Computed values

Within HISS, a-In-Ga-Zn-O (In:Ga:Zn = 1:1:2) containing an Cl_i defect (at a site where it rests at charge -1 as a chloride ion, with Cl bonded to Zn at 2.42 Å, Ga at 2.54 Å, Zn at 2.61 Å, Fermi level at the conduction band minimum, against ½Cl2) (remark: a learned potential made the glass; not checked against measurements; one site in one model; includes a lasting rearrangement of the glass) is found to have an E_form, charge state -1 of -1.47 eV.
Within DD-PBE0, H_i defect in amorphous In-W oxide, cation ratio In:W = 14:1 (mean over sites, Fermi level at the conduction band minimum, against ½H₂) (remark: a learned potential made the glass; not checked against measurements; single trapped electrons weren't searched, and may be lower in hybrids) is found to have an E_form, charge state +1 of -0.75 eV and an E_f (q = -1, hydride only at q = -1) of 1.04 eV.
Within rev-vdW-DF2, SiH₃SiH₂ on the (321) surface of molybdenum precovered with 5.4 iodine atoms per nm² (slab area 1.11 × 10⁻¹⁴ cm² per cell) (remark: this method missed its lab check on clean surfaces; an adsorbate has partly split; an adsorbed state may be short-lived) is found to have a ΔEf [SiH₄(g)/H₂(g) reference] of -1.73 eV and a weakening of adsorption relative to the clean surface (positive if weaker) of 1.63 eV.
Within HSE, indium interstitial close to the amorphous HfO₂/amorphous In₃GaZn₂O₈ interface (1.0 Å into the amorphous HfO2 from interface 1, bonded to 4 O at charge +3, bonded to 1 In + 3 O at charge +1, Fermi level at the VBM of amorphous In3GaZn2O8, against tetragonal In) (remark: one site in one model; includes a wider rearrangement of the stack; a hybrid's energy for a metal is a doubtful reference; not checked against measurements) is found to have an E_form(q = +1) of -1.95 eV.